Simulation summary

hexagonal AlN₂STi₄ (P6̄m2, hexagonal) by r2SCAN -> 3p orbital population per Al atom (occupied states) 2.3, barycentre of the filled part of the Al 3p band referenced to the Fermi energy -2.89 eV, 3d orbital population per Ti atom (occupied states) 2.7, barycentre of the filled part of the Ti 3d band referenced to the Fermi energy -2.94 eV, 2p orbital population per N atom (occupied states) 4.1, barycentre of the filled part of the N 2p band referenced to the Fermi energy -5.70 eV
hexagonal FeO₃Sc (P6₃/mmc, hexagonal) by r²SCAN+U -> electron DOS effective mass 5.1 m0, CB effective density of states at room temperature 2.9e+20 per cm³, energy separation to the next conduction band of the same spin 0.00 eV, hole mass 2.8 m0, valence band DOS mass 5.3 m0, effective density of states in the valence band at room temperature 3.1e+20 per cm³
tetragonal CoPd₂Pt₅ (I4/mmm, tetragonal) by r2SCAN -> formation energy from the elements -0.10 eV per atom
MoO2(NO3)2 (P21/c) by r²SCAN+rVV10 -> electron effective mass at 6° from the c axis 5.4 m0, me* along b 14 m0, electron effective mass m* along a direction tilted 6° from the reciprocal axis a* 15 m0
K2Li2GeO4 (P-1) by r²SCAN shifted to the HSE06 gap -> n∞ 1.62, ε∞ 2.63, RI at 589 nm 1.64, birefringence in the long-wavelength limit 0.032, Δn(589 nm) 0.034, reciprocal dispersive power 50
monoclinic Au₉Ti (C2/m, monoclinic) by r2SCAN -> formation energy from the elements -0.13 eV per atom
monoclinic Cl₄LiPd (P2₁/c, monoclinic) by r²SCAN+rVV10 -> E above hull 20 meV per atom, E_coh per atom 3.03 eV per atom, mass density 3.38 g/cc
C12H18O2S (C2) by r²SCAN+rVV10 -> average volume per atom 8.9 Å³ per atom
tetragonal AsEu₂OSbSr₂ (I4mm, tetragonal) by r²SCAN+rVV10 -> average volume per atom 27.8 Å³ per atom
monoclinic BaBr₈Na₂Pu (P2/m, monoclinic) by r²SCAN+rVV10 shifted to the HSE06 gap -> n∞ 1.88, ε∞ 3.52, RI at 589 nm 1.98, birefringence in the long-wavelength limit 0.049, Δn(589 nm) 0.168, lowest photon energy with direct absorption coefficient α_dir ≥ 1 μm⁻¹ 1.37 eV
cubic NiSnTh (F4̄3m, cubic) by r2SCAN -> electron DOS effective mass 1.8 m0, CB effective density of states at room temperature 5.8e+19 per cm³, CB1–CB2 separation 1.81 eV, hole mass 0.65 m0, valence band DOS mass 3.3 m0, effective density of states in the valence band at room temperature 1.5e+20 per cm³
InTe3 (Cmcm) by r²SCAN+rVV10 -> NN In–Te separation 2.92 angstrom, closest Te–Te contact distance 3.10 angstrom